{"compound": "Sr2ScNbO6", "space_group": "P21/c", "system": "(010) surface, ending in 2 O over Sr2ScNbO2, from the bulk band edges", "method": "r2SCAN meta-GGA", "electron affinity [eV]": 3.06}
{"compound": "CsWCl₆", "space_group": "C2/c, no. 15", "system": "(101̄) surface plane, top layer Cl, then Cl and Cl, from the bulk band edges", "method": "HSE06 hybrid DFT", "electron affinity [eV]": 5.26}
{"compound": "Sr₂Ga₂S₅", "space_group": "Pbca, no. 61", "system": "(001) surface plane, top layer S, then Sr, from the bulk band edges", "method": "r2SCAN meta-GGA", "electron affinity [eV]": 1.97}
{"compound": "AgBi₃O₆", "space_group": "P2/m, no. 10", "system": "(100) surface plane, top layer half a layer of O, then Bi, from the bulk band edges", "method": "r2SCAN meta-GGA", "electron affinity [eV]": 4.83}